Simulation summary

Formula	Case	Method	Remark	⁷¹Ga C_Q [MHz]
underdense amorphous InGaZnO₄ of density 5.53 g/cm³	Ga atom (bonded to 5 O; 3.36 Å from the defect) at interstitial H (charge -1; as H on metal; nearest metals Zn at 1.6 Å, Zn at 2.0 Å, Zn at 2.6 Å, Ga at 3.1 Å and Ga at 3.2 Å)	HSE06 on r2SCAN geometries	such values missed their lab check; a learned potential made the glass; usually not the lowest form at this charge	21.7